Computed values

When Cl on O's site in amorphous In-Ga oxide (In:Ga = 1:1) (charge +1, as a chloride ion, with Cl bonded to Ga at 2.45 Å, In at 2.52 Å, In at 2.70 Å) is calculated with r²SCAN (remark: a learned potential made the glass), the harmonic frequency of the defect's highest localized mode with the host clamped is 284 cm-1 and the Bader effective charge of that Cl is -0.63 e.
When interstitial fluorine in amorphous indium gallium oxide (In:Ga = 3:1) (q = -1, fluoride, d(F–In) = 2.20 Å, 2.24 Å) is calculated with r²SCAN (remark: a learned potential made the glass), the harmonic frequency of the defect's highest localized mode with the host clamped is 340 cm-1 and the Bader effective charge of that F is -0.80 e.
We ran r²SCAN on F_O in a-InGaZnO4 (charge -1, as a fluoride ion, with two electrons trapped near it, with F bonded to In at 2.13 Å, In at 2.23 Å, In at 2.45 Å) (remark: a learned potential made the glass; in a larger cell the conduction band may take its electrons) and found that its harmonic frequency of the defect's highest localized mode with the host clamped is 390 cm-1 and its Bader effective charge of that F is -0.81 e.
We ran r²SCAN on substitutional F at the O site in a-InGaZnO with In:Ga:Zn = 3:1:1 (total charge +1, fluoride configuration, first shell of F: Zn/In/In at 1.95/2.16/2.26 Å) (remark: a learned potential made the glass) and found that its harmonic frequency of the defect's highest localized mode with the host clamped is 463 cm-1 and its Bader effective charge of that F is -0.80 e.
We ran r²SCAN on interstitial oxygen in amorphous indium zinc oxide (In:Zn = 1:1) (charge -2, as an oxide ion, with O bonded to Zn at 2.03 Å, In at 2.17 Å, Zn at 2.19 Å, In at 2.22 Å) (remark: a learned potential made the glass) and found that its harmonic frequency of the defect's highest localized mode with the host clamped is 492 cm-1 and its Bader effective charge of that O is -1.29 e.
We ran r²SCAN on substitutional F on the O site in amorphous In-Zn-O (In:Zn = 1:3) (charge -1, as a fluoride ion, with two electrons trapped near it, with F bonded to Zn at 1.99 Å, Zn at 2.07 Å, Zn at 2.35 Å) (remark: a learned potential made the glass; in a larger cell the conduction band may take its electrons) and found that its harmonic frequency of the defect's highest localized mode with the host clamped is 356 cm-1 and its Bader effective charge of that F is -0.80 e.
When substitutional Cl on the O site in amorphous In-Ga-O (In:Ga = 2:1) (charge -1, as a chloride ion, with two electrons trapped near it, with Cl bonded to Ga at 2.34 Å, In at 2.54 Å, In at 2.58 Å) is calculated with r²SCAN (remark: a learned potential made the glass; in a larger cell the conduction band may take its electrons), the harmonic frequency of the defect's highest localized mode with the host clamped is 282 cm-1 and the Bader effective charge of that Cl is -0.64 e.
We ran r²SCAN on Cl on O's site in amorphous In-Ga-Zn oxide (In:Ga:Zn = 2:3:1) (charge +1, as a chloride ion, with Cl bonded to Ga at 2.24 Å, In at 2.61 Å, Ga at 2.66 Å, In at 2.74 Å) (remark: a learned potential made the glass) and found that its harmonic frequency of the defect's highest localized mode with the host clamped is 332 cm-1 and its Bader effective charge of that Cl is -0.65 e.
We ran r²SCAN on one extra H2O molecule (intact or dissociated into two OH groups) in amorphous In-Ga-Zn-O (In:Ga:Zn = 1:2:1) (charge 0, as two hydroxyls, with O bonded to Zn at 2.02 Å, Ga at 2.05 Å, Ga at 2.05 Å, and O bonded to Zn at 2.03 Å, In at 2.12 Å) (remark: a learned potential made the glass) and found that its harmonic frequency of the defect's highest localized mode with the host clamped is 3724 cm-1 and its mean q_Bader of that O is -1.27 e.
When interstitial chlorine in amorphous indium gallium oxide (In:Ga = 1:2) (charge -1, as a chloride ion, with Cl bonded to Ga at 2.50 Å, In at 2.85 Å, In at 2.87 Å) is calculated with r²SCAN (remark: a learned potential made the glass), the harmonic frequency of the defect's highest localized mode with the host clamped is 246 cm-1 and the Bader effective charge of that Cl is -0.72 e.